{"compound": "Mg2CdZn2O5", "space_group": "Cm", "system": "Y on the Mg site (site 2 of 2), 25% Y doping", "method": "r2SCAN", "lattice constant a [Å]": 11.00, "lattice constant b [Å]": 3.372, "lattice constant c [Å]": 8.264, "mean distance from the doped site to its 4 nearest neighbours [Å]": 2.149, "change in volume per atom [%]": 5.540}
{"compound": "rhombohedral graphite (carbon)", "system": "neutral interstitial Li, biaxially strained by -0.75% in the (0001) plane, cell of 32 atoms", "method": "GFN1-xTB (tight binding)", "theoretical gap between filled and empty levels [eV]": 0.000}
{"compound": "TaNbCN", "space_group": "P3m1", "system": "neutral N-on-C antisite, 36-atom cell", "method": "PBEsol", "density of states within about 0.4 eV of the Fermi level [states/eV per atom]": 0.476}
{"compound": "Ru4AlGe3", "space_group": "Im-3m", "method": "PET-OMAD-S (machine-learned potential)", "transverse speed of sound in a polycrystal [km/s]": 3.013, "elastic Debye temperature [K]": 423.7}
{"compound": "ordered In0.5Ga0.5S", "space_group": "R3m", "system": "2D slab, 1L", "method": "HSE06@PBE", "remark": "doubtful", "ionization potential [eV]": 6.72}
{"compound": "w-BN", "space_group": "P63mc", "system": "Al substituting for B, 1 in 24", "experimental value": "undoped BN (phase not stated): band gap = 5.8 eV (298 K)", "method": "PBE0@PBE", "theoretical widest gap near the Fermi level [eV]": 7.239, "theoretical gap between filled and empty levels [eV]": 7.239}
{"compound": "InAl3AsBi3", "space_group": "Cm", "system": "(0 1 0)-oriented surface, 4.4-Å-thick slab", "method": "r2SCAN+rVV10", "electron affinity [eV]": 3.51}
{"compound": "ordered Ga0.75Al0.25N", "space_group": "P3m1", "system": "(11-20)-oriented surface, 8.0-Å-thick slab", "method": "WC", "ionization potential [eV]": 5.80}